Computed values

## B<sub>6</sub>Bi [R-3m]
DFT (PBEsol) results
remark: doubtful
mean electronic relative permittivity: 9.947
long-wavelength refractive index (mean over directions): 3.154

## Ag2MgZrSeS3 [Pm]
DFT (PBEsol) results
remark: doubtful
mean electronic relative permittivity: 10.14
long-wavelength refractive index (mean over directions): 3.185

## ordered Mg<sub>0.5</sub>Cd<sub>0.5</sub>Se<sub>0.5</sub>Te<sub>0.5</sub> [R3m]
DFT (PBEsol) results
remark: doubtful
mean electronic relative permittivity: 6.685
long-wavelength refractive index (mean over directions): 2.586

## Cu2InAlO4 [P2/m]
DFT (PBEsol) results
remark: doubtful
mean electronic relative permittivity: 5.496
long-wavelength refractive index (mean over directions): 2.344